Calculated properties

- AlGa3Ir4La2 in No. 115: r2SCAN states at the Fermi level 0.40 per eV per atom
- Ba3In2Si4 in No. 12: r2SCAN colour CIELAB (L*) 74, colour CIELAB (a*) 2, colour CIELAB (b*) -4, colour CIELAB (C*) 4
- Rh3Se8 in R-3: r2SCAN unscreened plasma energy of free electrons 2.36 eV, least unscreened plasma energy over polarisations 1.07 eV, lowest plasmon 21.64 eV, sunlight absorbed by an opaque piece 56 %, daylight through a 10 nm film 22 %, width of hyperbolic range 0.23 eV
- Ba2BiCaO5 in No. 36: HSE06 theoretical band gap with spin-orbit coupling 0.00 eV
- CdHg2SeTe2 in No. 36: r²SCAN+rVV10 shear modulus 12.8 GPa, Young's modulus 35.2 GPa, Poisson ratio 0.37, density 7.20 g/cm³, hydrostatic bulk modulus 45.6 GPa, universal anisotropy index 0.35
- Co2Ir3Rh4 in No. 12: r2SCAN plasma frequency 3.58 eV, rms Fermi velocity 2.59 ×10⁵ m/s, resistivity times mean free path 11.1 ×10⁻¹⁶ Ω m², lowest plasma frequency 3.24 eV, highest plasma frequency 3.95 eV, resistivity times mean free path along best axis 9.30 ×10⁻¹⁶ Ω m²
- KRuO4 (potassium perruthenate) in No. 88: r2SCAN shear modulus 12.1 GPa, Young's modulus 31.4 GPa, Poisson ratio 0.30, density 3.37 g/cm³, hydrostatic bulk modulus 25.6 GPa, universal anisotropy index 0.94 [observed: density = 3.32 g/cm³]
- CoCr3O24P6Te2 in No. 1: r²SCAN+U elastic constant (C45) -2.0 GPa, elastic constant (C46) -9.0 GPa, elastic constant (C56) 0.2 GPa
- CeCl8NaSn2 in No. 2: r²SCAN+U mean Bader basin volume (Na) 10.1 Å³, mean Bader basin volume (Ce) 20.6 Å³, mean Bader basin volume (Sn) 24.2 Å³, mean Bader basin volume (Cl) 35.0 Å³
- AuCrGeSe3 in No. 63: r2SCAN field gradient Vzz (Cr) 4.75 ×10²¹ V/m², field gradient's asymmetry (Cr) 0.23, quadrupole coupling size (Cr) 17.2 MHz, highest NQR line (Cr) 8.68 MHz, field gradient Vzz (Ge) 7.72 ×10²¹ V/m², field gradient's asymmetry (Ge) 0.64
- ZnB3O4(OH)3 in P21/c: HSE06 theoretical band gap 6.91 eV
- BaAgSnTe3 in P21/m: HSE06 theoretical band gap with spin-orbit coupling 0.00 eV
- Au3Hf2Pd4 in No. 12: r2SCAN states at Fermi level with spin-orbit coupling 0.39 per eV per atom
- Y4ScIn3 in R-3m: r2SCAN net magnetic moment 0.00 μB per atom
- Ca2Cl9Cs3Sn in No. 164: r²SCAN+rVV10 hole mass (in the ab plane) 4.5 m_e, hole mass (along c) 42 m_e
- KNa2ZnF6 in P21/c: r2SCAN states at the Fermi level per eV per atom of its element (Zn 3d) 1.03, states at the Fermi level per eV per atom of its element (F 2p) 0.61